Within DFT-r2SCAN, Li₂CuO₂ [Immm] (300 K) is found to have a wavenumber below which vibrational modes carry 50% of the heat current of 106 cm-1 and a wavenumber below which vibrational modes carry 90% of the heat current of 267 cm-1.
Within DFT-r2SCAN, δ′-NbN (600 K) is found to have a wavenumber below which vibrational modes carry 50% of the heat current of 182 cm-1 and a wavenumber below which vibrational modes carry 90% of the heat current of 236 cm-1.
Within DFT-r2SCAN, TiPd₄Al₅ [P4/mmm] (300 K) is found to have a wavenumber below which vibrational modes carry 50% of the heat current of 79 cm-1 and a wavenumber below which vibrational modes carry 90% of the heat current of 265 cm-1.
Cu₂MnAlTe₄ [I4̄2m] (300 K) was studied in r2SCAN+rVV10, where its wavenumber below which vibrational modes carry 50% of the heat current equals 28 cm-1 and its wavenumber below which vibrational modes carry 90% of the heat current equals 70 cm-1.
Within DFT-r2SCAN, Mg₂MnSc₂S₆ [C2/m] (600 K) is found to have a wavenumber below which vibrational modes carry 50% of the heat current of 56 cm-1 and a wavenumber below which vibrational modes carry 90% of the heat current of 268 cm-1.
MnAl₂Se₂S₂ [C2] (600 K) was studied in DFT-r2SCAN, where its wavenumber below which vibrational modes carry 50% of the heat current equals 40 cm-1 and its wavenumber below which vibrational modes carry 90% of the heat current equals 97 cm-1.
Within r2SCAN+rVV10, Ba₂BiMnS₅ [Cmc2₁] (300 K) is found to have a wavenumber below which vibrational modes carry 50% of the heat current of 33 cm-1 and a wavenumber below which vibrational modes carry 90% of the heat current of 95 cm-1.
GdGaGe₂O₇ [P2₁/c] (600 K) was studied in DFT-r2SCAN, where its wavenumber below which vibrational modes carry 50% of the heat current equals 56 cm-1 and its wavenumber below which vibrational modes carry 90% of the heat current equals 148 cm-1.
Within DFT-r2SCAN, Ba₂EuNbO₆ [C2/c] (300 K) is found to have a wavenumber below which vibrational modes carry 50% of the heat current of 71 cm-1 and a wavenumber below which vibrational modes carry 90% of the heat current of 298 cm-1.
Ba₂Ag(PO₄)₂ [C2/m] (600 K) was studied in DFT-r2SCAN, where its wavenumber below which vibrational modes carry 50% of the heat current equals 44 cm-1 and its wavenumber below which vibrational modes carry 90% of the heat current equals 134 cm-1.
Ge(TeO₃)₂ [P2₁/c] (600 K) was studied in DFT-r2SCAN, where its wavenumber below which vibrational modes carry 50% of the heat current equals 46 cm-1 and its wavenumber below which vibrational modes carry 90% of the heat current equals 110 cm-1.
Pt₂Al₃ [P3̄m1] (300 K) was studied in DFT-r2SCAN, where its wavenumber below which vibrational modes carry 50% of the heat current equals 59 cm-1 and its wavenumber below which vibrational modes carry 90% of the heat current equals 110 cm-1.